Calculations on the Mo(HBr)(NH2) adsorbate on the mixed molybdenum/nitrogen termination of beta-Mo2N(001) with rev-vdW-DF2 yield a minimum Mo-Mo bond length between adsorbate and surface of 2.27 Å, a shortest adsorbate-to-substrate N–Mo bond distance of 2.15 Å, a Mo–Br bond distance in the adsorbate of 2.60 Å, a Br–H bond distance in the adsorbate of 1.53 Å, a Mo–N bond distance in the adsorbate of 2.09 Å and a N–H bond distance in the adsorbate of 1.03 Å. Calculations on adsorbed MoF on Mo(110) with preadsorbed N at 8.0 atoms/nm² (in-plane cell area 1.12 nm²) with rev-vdW-DF2 yield a minimum Mo-Mo bond length between adsorbate and surface of 2.68 Å and a Mo–F bond distance in the adsorbate of 1.88 Å.